| formula | case | theory | remark | result |
|---|---|---|---|---|
| baddeleyite-type HfO2 | C_i, spin state with total moment 0 μB for defect charge 0 and 1 μB for defect charge -1, metastable form of the defect at charge -1 | r²SCAN | a lower electronic state was found; one charge is never the lowest (negative U); the host also self-traps holes; from an extrapolated curve; such barriers missed their lab check, and real ones can be far lower | non-radiative hole-capture barrier by Marcus theory, starting from charge state -1 0.51 eV |
| Si | Ni_Si, M_tot = 1 μ_B at q = +1, M_tot = 0 μ_B at q = 0 | HISS | the spin is unsure; a lower electronic state was found; other motions may carry the capture; the carrier changes its orbital on the way; such barriers missed their lab check, and real ones can be far lower | Marcus-theory energy barrier to electron capture, initial charge +1 1.29 eV |